With PET-OMAD-S (machine-learned potential), we obtain for In₂Ga₂AlAs₅ (indium gallium aluminum arsenide) (I4̄m2, No. 119) a softest optical mode frequency at q = 0 (negative if unstable) of 43.85 cm-1.